Calculated properties

When VTi$_3$O$_8$ [Cm] is calculated with r2SCAN meta-GGA (remark: doubtful: it includes the strain energy of another functional's geometry), the alloy formation enthalpy from the C2/m parent compounds VO$_2$ and TiO$_2$ is 26.16 meV atom⁻¹.